{"formula": "Ge₇Si₆C₃", "sg": "R3m", "xc": "GGA-PBEsol", "density of states within about 0.4 eV of the Fermi level [states/eV per atom]": 0.144}
{"formula": "TiNbPdZn(110) slab", "sg": "P4mm", "case": "slab thickness = 7.9 Å", "xc": "PET-OMAD-S (machine-learned potential)", "surface energy [J/m²]": 1.82}
{"formula": "Pb₄SnSSe₄(100) slab", "sg": "I4/m", "case": "slab thickness = 4.8 Å", "xc": "EV93", "electron affinity [eV]": 3.56}
{"formula": "H₄CoO₂Br₂", "sg": "C2/m", "case": "neutral Kr interstitial, 27-site supercell", "xc": "GGA-PBEsol", "net spin moment of the cell [μB]": 9, "largest spin moment on one atom [μB]": 2.433}
{"formula": "La₂Au₃GaAl₄", "sg": "P4̄m2", "xc": "GGA-PBEsol", "density of states within about 0.4 eV of the Fermi level [states/eV per atom]": 0.455}
{"formula": "Mg₄RhNi(110) slab", "sg": "P4/mmm", "case": "slab thickness = 4.4 Å", "xc": "TM", "density of states within about 0.2 eV of the Fermi level [states/eV per atom]": 0.650}
{"formula": "NiMoF₆", "sg": "R3̄", "case": "neutral Mo-on-Ni antisite, 32-site supercell", "xc": "r²SCAN+rVV10", "net spin moment of the cell [μB]": 0.000}
{"formula": "SnGe₁₀Si", "sg": "Cm", "xc": "r²SCAN", "theoretical gap between filled and empty levels [eV]": 0.000}